8-formula-unit SrHfO₃ perovskite supercell with 6 Sn substituted for Hf, single quasirandom configuration, fully relaxed at zero pressure / r2SCAN+rVV10 (remark: not checked against measurements) / energy relative to 0.25 perovskite SrHfO3 + 0.75 perovskite SrSnO3: -25.0 meV per formula unit